C on As's site next to S on As's site in zinc-blende GaAs (space group F-43m) was studied in HSE06 (remark: shallow levels aren't counted), where its only stable charge equals 0 e.